* FeCo3 in P4/mmm: DFT-r2SCAN phonon free energy at 50 K 41 meV/atom, phonon free energy at 100 K 39 meV/atom, phonon free energy at 200 K 27 meV/atom, phonon free energy at 298 K 5 meV/atom, phonon free energy at 600 K -104 meV/atom, phonon free energy at 1000 K -308 meV/atom